Simulation summary

free-standing rutile (P42/mnm) SnO2(110) slab with 4 cation layers, 2 by 1 cell, top and bottom faces each with 2 × (O removed, NH put in its place) per 43 Å² cell; r2SCAN+rVV10 (remark: the same calculation in HSE06 missed its lab check; sensitive to the arrangement of H; the k-mesh can miss a band edge); ionisation energy (from the bulk band edge, mean of both faces): 6.65 eV
a-InGaZnO4 (cooling rate 270 K/ps), H atom (neighbours Ga at 1.62 Å (which has 3 O), Zn at 1.84 Å (4 O); nearest O at 2.54 and 2.70 Å) at an O vacancy holding one H (charge +1; as H on metal; the missing O was bonded to 1 In, 1 Ga and 2 Zn; nearest metals Ga at 1.9 Å, Zn at 2.0 Å, In at 2.1 Å, Zn at 2.6 Å and Ga at 3.5 Å); DFT (r2SCAN) (remark: such values missed their lab check, which had only other elements; a learned potential made the glass); quadrupole coupling C_Q of ²H: 0.074 MHz; field-gradient asymmetry η: 0.14
clean (0001) surface of ruthenium, (cyclopentadienyl)tris(dimethylamido)hafnium adsorbed on a full inhibitor layer of butanethiol (bound by BuSH → C4H9S* + ½ H2; 5.7 per nm²), in-plane cell area 1.57 nm²; rev-vdW-DF2//r2SCAN+rVV10 (remark: not checked against measurements); molecular adsorption energy (negative if bound): -0.59 eV
Ruddlesden-Popper Sr2TiO4 supercell (4 f.u.) in which Sn replaces 1 of the Ti atoms, P4/m, stress-free; r2SCAN+rVV10 (remark: not checked against measurements); effective coordination number of Sn: 6; largest displacement of Sn from its ideal site: 0.00 Å; mean bond length of Ti: 1.954 Å; shortest bond of Ti: 1.912 Å; effective coordination number of Ti: 6; largest displacement of Ti from its ideal site: 0.00 Å
hexagonal HfNiAl in #189, DFT-r2SCAN optimised crystal structure; HSE06 + Boltzmann transport with a constant mean free path (remark: the same calculation in r2SCAN missed its lab check; so anisotropic that a polycrystal's value can lie far from the mean); ordinary weak-field Hall coefficient at 295 K (negative if electron-like) (field along a): 2.69 ×10⁻¹⁰ m³/C; ordinary weak-field Hall coefficient at 295 K (negative if electron-like) (field along c): 139 ×10⁻¹⁰ m³/C; ordinary weak-field Hall coefficient at 295 K (negative if electron-like) (averaged over directions): 48.2 ×10⁻¹⁰ m³/C
clean NiAl(110) surface, full inhibitor layer of aniline (bound by aniline → C6H6N* + ½ H2), 4.3 molecules per nm² in a 0.92 nm² surface cell; rev-vdW-DF2//r2SCAN+rVV10 (remark: r2SCAN+rVV10 missed its lab check on layers' densities and losses); mean reaction energy per molecule: -0.56 eV; reaction energy of putting back the most weakly held molecule: -0.58 eV
thiophene adsorbed on bare Mo(110), 0.89 intact molecules per nm²; rev-vdW-DF2 (remark: at best metastable, as a reacted form is lower in r2SCAN+rVV10); shortest bond from adsorbate C to surface Mo: 2.16 Å
gas-phase H⁺ formation via e⁻ + CH → C + H⁺ + 2e⁻; PBE0-D3(BJ)//ωB97X-D3(BJ) (remark: not checked against measurements); thermochemical threshold energy at 0 K: 17.05 eV
bare RuAl(110), C atom (in C8H10O2Ru; bonded to O and Ru, and to 2 Ru and Al of the surface; one of 2 alike) of reacted tricarbonyl(2,3-dimethylbutadiene)ruthenium (split into C8H10O2Ru (on Al and Ru) and CO (on Ru)), coverage 1.00 per nm²; PBEsol ΔSCF on r2SCAN+rVV10 geometries (remark: not checked against measurements; other products may be lower); core-level C 1s binding-energy shift (relative to C bonded to O and Ru in gaseous Ru(dmbd)(CO)3, after adding the adsorbate-free surface's work function): -2.80 eV
magnesium aluminium oxide spinel in #227, Mo_Mg, Δμ_i = 0 for all elements, relative to the elemental phases; r2SCAN with HSE06 band edges (remark: not checked against measurements); formation energy with Fermi level in mid gap: 5.37 eV; most stable charge with Fermi level in mid gap: 2 e
AlN(10-10), with one NH2 on each top Al and one H on each top N, band of the N-H stretch of hydrogen-bonded NH bonded to three Al (one mode per cell) at the reacting site after the step N-H* + HfCl4 → N-HfCl3* + HCl, 0.9 nm² cell; r2SCAN+rVV10 (remark: noisy force constants; the product may have lower forms; rough for a hydrogen-bonded group); anharmonic wavenumber (Morse estimate): 2930 cm-1
V_O in amorphous In-Ga-Zn-O (In:Ga:Zn = 2:1:1 at. ratio), S1 (171-atom structural model); DFT (r2SCAN) (remark: a learned potential made the glass; not checked against measurements; corrected for the glass's own relaxation); long-range migration barrier from the deepest site (charge +2): 1.48 eV
a-GaZnO (Ga:Zn = 1:2), O atom (bonded to 2 Ga and 1 Zn; 2.62 Å from the defect) at interstitial H (charge -1; as a hydroxyl; nearest metals Zn at 2.4 Å, Ga at 2.4 Å, Zn at 2.4 Å, Zn at 2.7 Å and Zn at 2.7 Å); HSE06 on r2SCAN geometries (remark: such values missed their lab check; a learned potential made the glass; metals trap two of the electrons, and in HSE06 such forms are almost never as stable as charge +1); quadrupole coupling C_Q of ¹⁷O: 5.89 MHz
Hf(NH)* → HfN* + H* on the Hf/N-terminated HfN(100) surface; rev-vdW-DF2 (remark: this method missed its lab check; the program warned about an electronic state; the barrier may be too low, as DFT didn't follow the whole path); activation barrier from the adsorbed reactant: 0.93 eV
As in place of one W atom 4.4 Å below the W(110) surface; RPBE on rescaled rev-vdW-DF2 geometries (remark: the same calculation in rev-vdW-DF2 missed its lab check on pure metals); substitution energy (As taken from gaseous AsH3 minus 3/2 H2, W returned to solid W): 1.36 eV
a-SiO2 slab with 4.1 surface OH per nm², RuO4 adsorbed on a full inhibitor layer of butyltrihydroxysilane (bound by Si(nBu)(OH)3 + H* → SiC4H11O2* + H2O; 2.8 per nm²), less one molecule per cell,, in-plane cell area 1.45 nm²; r2SCAN+rVV10 (remark: not checked against measurements; one patch of a glass that a learned potential made; the slab has a lower form); molecular adsorption energy (negative if bound): -0.74 eV
freestanding (111)-oriented Hf0.5Zr0.5O2 thin film 5 cation layers thick, cut from the ferroelectric orthorhombic Pca2_1 phase, polar axis c, Hf and Zr in alternate planes, in-plane lattice relaxed, with areas as cut, with 1 × (OH⁻ added on the positive face and H⁺ added on the negative face) per 45 Å² cell; r2SCAN+rVV10 (remark: not checked against measurements; sensitive to the arrangement of H; the k-mesh can miss a band edge); ionisation energy (polarization's positive face): 6.51 eV; ionisation energy (polarization's negative face): 6.40 eV; electron affinity (polarization's positive face): 2.10 eV; electron affinity (polarization's negative face): 1.99 eV; computed band gap (counting any surface states): 4.42 eV
gaseous V(SiH3)Cl3⁻, anion of: trichloro(silyl)vanadium; ωB97M-V//ωB97X-D3(BJ); ground-state spin multiplicity: 3
freestanding (100)-oriented Hf0.5Zr0.5O2 thin film 6 cation layers thick, cut from the ferroelectric orthorhombic Pca2_1 phase, polar axis c, Hf and Zr in alternate planes, 1×2 cell, bare, doped with 1 Si for Hf per 51 Å² cell, dopants in the outermost cation layer at the face with the lower vacuum level before doping; r2SCAN+rVV10 (remark: not checked against measurements; the doped film is only metastable; the k-mesh can miss a band edge); ionisation energy (face with the higher vacuum level before doping): 7.58 eV; ionisation energy (face with the lower vacuum level before doping): 7.33 eV; electron affinity (face with the higher vacuum level before doping): 3.49 eV; electron affinity (face with the lower vacuum level before doping): 3.24 eV; computed band gap (counting any surface states): 4.10 eV
acid dissociation C9H8NO⁺ ⇌ C9H7NO + H⁺ in water, ligand, in any protonation state: 8-hydroxyquinolinate; r2SCAN-D4/SMD//B3LYP-D4 with no outer waters and a literature proton hydration energy (remark: the same calculation in ωB97M-V/SMD missed its lab check; the method's mean absolute error on like measurements is 3.4 log units); pKa at 25 °C: 3.6
freestanding (011)-oriented ZrO2 thin film 8 cation layers thick, cut from the ferroelectric orthorhombic Pca2_1 phase, polarized along c, with NH2⁻ and H⁺ bound to the positive and negative surfaces respectively, each at a coverage of 1 per 38 Å²; PBEsol on r2SCAN+rVV10 geometries (remark: not checked against measurements); surface energy (mean of both faces, relative to the crystal and free NH3 at 0 K): 1.19 J/m²; energy relative to the bulk monoclinic (P21/c) phase and free NH3 at 0 K: 403.7 meV per cation; energy of the crystal that it was cut from relative to the bulk monoclinic (P21/c) phase: 52.3 meV per cation
HfO2 (polar orthorhombic Pca2₁) doped with In on 18.8% of the cation sublattice and charge-balanced by vacancies on 4.69% of O sites, stress-free, Hf26In6O61 SQS supercell, one configuration; hybrid DFT (HSE06) (remark: not checked against measurements; the polar phase is strongly distorted); computed band gap (counting any defect levels): 4.53 eV
Sn substituting for Ni at the (110) twin boundary in MnP-type NiSi, 2.94 solute atoms per nm²; r2SCAN + Landauer transport (remark: this method missed its lab check on pure metals' clean boundaries; the solute changed the boundary's structure; may not be converged); specific resistance added to the clean boundary's: 0.44 fΩ m²; specific resistance: 1.61 fΩ m²; mean electron reflection probability: 49.4 %; Landauer conductance per area: 0.3061 ×10¹⁵ S/m²
Cr–Sb pair (neutral atoms, isolated), for the lowest-energy unrestricted determinant found; scalar-relativistic r2SCAN (remark: spin-contaminated, so the true ground state's may differ); net number of unpaired spins (2.2 Å apart): 3; net number of unpaired spins (2.4 Å apart): 3